First-principles data

When Hf3S4Se8Sn2Zr (Cm) is calculated with rev-vdW-DF2 (remark: doubtful: the gap is so narrow that the bands may be inverted), the electron effective mass is 0.44 mₑ.

We ran r2SCAN meta-GGA on BaBiCl3I3Li (P1) (remark: doubtful) and found that its electron effective mass is 0.58 mₑ.

When Y3Al3In2N8 (P2/m) is calculated with optB88-vdW, the electron effective mass is 0.69 mₑ.

We ran HSE06 hybrid DFT on AlCOY (P6_3mc) and found that its electron effective mass is 0.47 mₑ.

We ran r2SCAN+D3(BJ) on ordered Cs0.75Na0.25Te (Immm) and found that its electron effective mass is 0.28 mₑ.

When AgBr4CuZn (P222) is calculated with BLYP+U, the electron effective mass is 0.29 mₑ.

When half-Heusler TiRhSb (F-43m) is calculated with r2SCAN meta-GGA, the electron effective mass is 0.65 mₑ.

We ran WC on AuGaZr (F-43m) and found that its electron effective mass is 0.35 mₑ.

When BeHg4S5 (I-4) is calculated with r2SCAN meta-GGA, the electron effective mass is 0.08 mₑ.

When Si2Sb2Te3S3 (P1) is calculated with r2SCAN+D3(BJ) (remark: doubtful), the electron effective mass is 0.37 mₑ.

When a nanosheet of In6S2Se3Te (Cm) (thickness 1 layer) is calculated with HISS, the electron effective mass is 0.22 mₑ.

We ran r2SCAN+D4 on a nanosheet of Bi2Se2Te (R3m) (thickness 1 layer) and found that its electron effective mass is 0.12 mₑ.

We ran r2SCAN+rVV10 on AgFrS (Cmcm) and found that its electron effective mass is 0.37 mₑ.

We ran r2SCAN meta-GGA on CaTeMoO6 (P-421m) and found that its electron effective mass is 1.49 mₑ.

We ran DFT-LDA on Br6GeRbSc (P312) (remark: doubtful) and found that its electron effective mass is 7.31 mₑ.

When a sheet of NaCN4H3O (Pmma) (2 layers) is calculated with MS1 (remark: doubtful), the electron effective mass is 4.27 mₑ.